First-principles data

Task: estimate the transition-state theory on r2SCAN+rVV10 result for one CH4 molecule in low-density amorphous form of SiO2 (at the bottleneck of one simulation cell, within a ring of 10 Si and 10 O, centered 2.79 Å from the nearest atom of the unperturbed glass, shortest contact H···O 2.42 Å) (remark: not checked against measurements; the glass is a bond-switching model; uncertain by an order of magnitude or more; a real film may be far more permeable).
Answer: common logarithm of that cell's permeation coefficient in mol/(m s Pa) for a dilute gas at 25 °C -15.0, common logarithm of that cell's permeation coefficient in mol/(m s Pa) for a dilute gas at 200 °C -14.7, common logarithm of that cell's permeation coefficient in mol/(m s Pa) for a dilute gas at 400 °C -14.4 and common logarithm of that cell's permeation coefficient in mol/(m s Pa) for a dilute gas at 900 °C -13.9